{"compound": "individual Ir ad-atom on Ir(111) whose topmost layer has one in four atoms replaced by Pb", "method": "r2SCAN+rVV10", "remark": "a lower site may have been missed; the adatom is metastable, as it's lower once it enters or rearranges the surface; the added element's arrangement is assumed", "distance to the nearest Ir atom (at its lowest site) [Å]": 2.49, "height above the clean surface's outermost atom (at its lowest site) [Å]": 0.94, "Bader charge (at its lowest site) [e]": -0.31, "magnitude of its Hirshfeld spin moment (at its lowest site) [μB]": 0.51}
{"compound": "rhombohedral MoS₂", "system": "Naᵢ, dopant-favourable growth limit, μ_Na − μ_Na(elemental) = -1.31 eV", "method": "r2SCAN+rVV10 with HSE06 band edges + a hydrogenic model with r2SCAN's band mass", "remark": "a lower state may be missing; not checked against measurements", "formation energy with Fermi level at valence band top (charge 0) [eV]": 1.45}
{"compound": "amorphous ternary oxide containing gallium and zinc in a mole ratio of 5 to 1", "system": "Ga atom (neighbours O at 1.83, 1.85 and 1.92 Å; nearest metal Ga at 2.79 Å; 1.84 Å from the defect) with the most spin in its sphere at an O vacancy holding one H (charge 0; as H on metal; the missing O was bonded to 2 Ga and 1 Zn; nearest metals Ga at 1.6 Å, Ga at 1.8 Å, Zn at 2.2 Å, Ga at 2.9 Å and Ga at 3.1 Å)", "method": "HSE06 on r2SCAN geometries", "remark": "not checked against measurements; a learned potential made the glass; it may ionize in a larger cell; this method's Ga and In couplings were 30 to 70% too small in two measured radicals; the isotropic part lacks core polarization; this form is never the stable one in HSE06", "isotropic ⁶⁹Ga hyperfine coupling [MHz]": 3119, "principal ⁶⁹Ga hyperfine value (smallest in size) [MHz]": 3044, "principal ⁶⁹Ga hyperfine value (middle in size) [MHz]": 3047, "principal ⁶⁹Ga hyperfine value (largest in size) [MHz]": 3265}
{"compound": "dissociation of adsorbed Ta(HBr)(NH₂)Br to adsorbed Ta(NH₂)Br and HBr on N-terminated ε-TaN(101̄1)", "method": "RPBE//rev-vdW-DF2", "remark": "this method puts whole depositions too far uphill", "reaction energy (each species adsorbed separately) [eV]": -0.41}
{"compound": "amorphous ternary oxide containing indium and gallium in a mole ratio of 3 to 1", "system": "O atom (bonded to 4 In; 2.40 Å from the defect) at interstitial H (charge +1; as a hydroxyl; nearest metals In at 2.6 Å, In at 2.6 Å, Ga at 2.8 Å, In at 2.8 Å and In at 3.2 Å)", "method": "HSE06 on r2SCAN geometries", "remark": "such values missed their lab check; a learned potential made the glass; includes a lasting rearrangement of the glass", "quadrupole coupling C_Q of ¹⁷O [MHz]": -1.99}
{"compound": "zinc blende AlN with Zn on 8.33% of the cation sites and Si on 8.33% of the cation sites", "system": "stress-free, one quasi-random Al40Zn4Si4N48 cell", "method": "HSE06 on r2SCAN+rVV10 geometries", "remark": "not checked against measurements", "energy relative to the wurtzite phase [meV per formula unit]": 15.4}
{"compound": "amorphous ternary oxide containing gallium and zinc in a mole ratio of 1 to 2", "system": "Ga atom (neighbours O at 1.79, 1.84 and 1.86 Å; H at 1.65 Å; nearest metal Zn at 2.98 Å; 1.65 Å from the defect) at an O vacancy holding one H (charge +1; as H on metal; the missing O was bonded to 2 Ga and 1 Zn; nearest metals Ga at 1.8 Å, Zn at 1.9 Å, Zn at 2.5 Å, Ga at 3.2 Å and Zn at 3.6 Å)", "method": "DFT (r2SCAN)", "remark": "such values missed their lab check; a learned potential made the glass; includes a lasting rearrangement of the glass", "quadrupole coupling C_Q of ⁷¹Ga [MHz]": -8.6, "field-gradient asymmetry η": 0.86}
{"compound": "HfO₂(1̄11) (monoclinic, clean surface)", "system": "surface Hf atom (bonded to 6 O, and to Cl of the adsorbate; 1.3 Å below the adsorbate-free surface's top heavy atom) beside the adsorbed product of the step MoO2Cl2 → MoO2Cl* + Cl*, adsorbed at a surface density of 0.76 × 10¹⁴ per cm²", "method": "r2SCAN ΔSCF on r2SCAN+rVV10 geometries", "remark": "its lab check passed, but had no case like this; the product may have lower forms; less sure for a transition metal in a compound", "core-level Hf 4f7/2 binding-energy shift (relative to the substrate's own line) [eV]": 0.11, "initial-state part of the Hf 4f7/2 shift (relative to the substrate's own line) [eV]": 0.07, "final-state (screening) part of the Hf 4f7/2 shift (relative to the substrate's own line) [eV]": 0.04}
{"compound": "gas-phase dissociative ionization e⁻ + ZnH(SMe) → Zn(SMe) + H⁺ + 2 e⁻", "method": "B2GP-PLYP-D3(BJ)//ωB97X-D3(BJ)", "remark": "not checked against measurements", "thermochemical threshold energy at 0 K [eV]": 16.78}
{"compound": "the aqueous cleavage of the Si-O bond of Si(OH)3-OHf(OH)3 (a cluster model of a silicate of Hf) by water (helped by H3PO4)", "system": "3 further explicit waters, etchant at 1 mol/L, associative path", "method": "ωB97M-V/SMD//B3LYP-D4", "remark": "this method missed its lab check; includes the metal's uptake of water; the metal may hold too few waters; forms with a further bridge, which can be much lower, were left out", "electronic energy of the reactant complex relative to the separated reactants [kJ/mol]": -171.5, "electronic energy of the first transition state relative to the separated reactants (Si-O forms and H transfer) [kJ/mol]": -88.0, "electronic energy of the first intermediate relative to the separated reactants (adduct) [kJ/mol]": -90.3, "electronic energy of the second transition state relative to the separated reactants (H transfer) [kJ/mol]": -78.7, "electronic energy of the second intermediate relative to the separated reactants (adduct) [kJ/mol]": -106.2, "electronic energy of the third transition state relative to the separated reactants (Si-O breaks) [kJ/mol]": -94.1}
{"compound": "aqueous conversion of [MoO2(C2O4)(H2O)2] (distorted octahedral, singlet, ligand bound by 2 carboxyl O) to [MoO2(C2HO4)(OH)(H2O)] (octahedral, singlet, ligand bound by 2 carboxyl O, protonated at carboxyl O)", "system": "balanced by liquid water; ligand, in any protonation state: oxalate", "method": "LC-ωPBE-D3(BJ)/SMD//B3LYP-D4 with no outer waters", "remark": "not checked against measurements", "standard Gibbs energy change at 25 °C [kJ/mol]": -7.3}
{"compound": "the aqueous cleavage of the Ge-Si bond of Ge(SiH3)3-SiH3 (a cluster model of SiGe) by HF2⁻", "system": "3 further explicit waters, etchant at 1 mol/L, direct path with no adduct", "method": "LC-ωPBE-D3(BJ)/SMD//B3LYP-D4", "remark": "this method missed its lab check; the change with temperature is unreliable; ωB97M-V's barriers for Ge and SiGe are far above those from measured etch rates", "log10 of the Eyring rate per bond in s⁻¹ (80 °C, 1 mol/L of etchant)": -17.3}